Computed values

DFT-PBEsol predicts that a Mg-for-Sc substitution in ScGaAl2N4 [No. 6] (+3% in-plane biaxial strain, (010)-oriented (hexagonal parent {11-20}), doping level 1 in 4) has a lattice parameter along the a axis of 5.293 Å, a b-axis lattice constant of 3.127 Å, a c of 5.767 Å, a mean dopant–neighbour distance over the 4 closest atoms of 2.077 Å and a lattice volume change on a per-atom basis of -1.011 %.
DFT-PBEsol gives WGeSi [No. 65] a lattice parameter along the a axis of 4.609 Å, a b-axis lattice constant of 8.000 Å and a c of 4.606 Å.